1. tetragonal ZnFeO2 (zinc iron oxide) in P-4m2, no. 115: r2SCAN+U G 27 GPa, E 76 GPa
2. cubic CdTe2 (cadmium telluride) in Pa-3, no. 205, temperature: 600, carriers: holes, doping: 19: r2SCAN meta-GGA hole mobility μh at 600 K along the second-highest-mobility axis (AMSET) 33 cm² V⁻¹ s⁻¹, ratio of POP to total scattering rate for holes in the pristine crystal at T = 600 K 95 %, inverse hole lifetime due to polar phonons in the impurity-free crystal at 600 K 118.0 per ps, hole mobility at p = 10¹⁹ cm⁻³ and 600 K (AMSET) 31 cm² V⁻¹ s⁻¹, AMSET-predicted p-type electrical conductivity at a carrier density of 10¹⁹ cm⁻³ and T = 600 K 49 S/cm, (S²σ)_max for hole doping along the highest-PF axis (AMSET, T = 600 K) 25.2 μW/(cm K²)
3. trigonal Cu3BN in P-3m1, no. 164: r2SCAN meta-GGA volume 10.8 Å³/atom
4. orthorhombic Sn5TeS4 in Cmc2_1, no. 36: r2SCAN meta-GGA computed band gap 0.93 eV